Simulation summary

Formula, Case, Theory, Remark, Defect segregation energy with respect to bulk Al3Sc (negative = bound) [eV]
diffusion of the interstitial N along the coincidence interface of Al3Sc(111) with two sheets of graphene, "surface cell ratio 3:16, relative rotation 30°, residual graphene strain 1.8% / 1.8%", r2SCAN+rVV10, the same calculation in r2SCAN missed its lab check; an idealized interface, -0.62
diffusion of the interstitial B along the Σ5 (310)[001] symmetric tilt grain boundary in L12 Al3Sc, -, DFT-PBEsol, not checked against measurements, -1.01